DFT results

| compound | space group | case | functional | work function φ [eV] |
|---|---|---|---|---|
| (10$\bar{1}$0)-oriented Al$_{9}$Co$_{2}$Sr surface | #191 | SrAl termination above 2 Al | r2SCAN | 3.68 |
| (100)-oriented Ni$_{6}$MnGe surface | #123 | NiGe termination above 2 Ni | r2SCAN | 4.41 |
| Ba6Ge5N2 | Pmmn | (011) surface, ending in Ge over Ge and BaGe | r2SCAN | 2.96 |
| (110)-oriented BiTiZr surface | #139 | a half layer of Ti termination above ZrBi | r2SCAN | 3.24 |